crystal; space group; case; method; result
Ga2Mn2Si; P-3m1; (10-10) surface plane, slab thickness = 10.4 Å; r2SCAN+rVV10; work function 4.43 eV
L21 InMnNi2; -; (110) surface plane, slab thickness = 4.2 Å; PBEsol; surface energy 1.53 J m⁻²
MgMnRh2; P4/mmm; -; PBEsol; "a 4.281 angstrom; unit-cell parameter c 2.991 angstrom"
Cu2HgS4Si; Pmn2_1; As_Si, 1-in-4 replacement; PBEsol; energy of substitution 2.43 eV